DFT results

[LAK with a full core hole on r2SCAN geometries] a-In-Zn-O (cation ratio In:Zn = 2:1), O atom (neighbours Zn at 1.98 Å (which has 5 O), In at 2.06 Å (5 O), In at 2.24 Å (6 O)), pristine, quenched model 3, 1 eV broadening, energies calibrated against the measured ZnO peak (remark: not checked against measurements; a learned potential made the glass): oxygen K-edge photoabsorption cross section at peak 1 of 2 = 0.81 Mb, σ_abs at O K-edge peak 2 of 2 = 0.63 Mb